At the r2SCAN with semicore states level, an O atom (bonded to 3 In and 1 Ga at 1.88 to 2.32 Å) in a-InGaZnO4 model prepared by cooling at 270 K/ps (melt-quench model no. 8, without defects) (remark: such values missed their lab check; a learned potential made the glass; the sign means little, as η is near 1) shows a ¹⁷O C_Q of -1.98 MHz.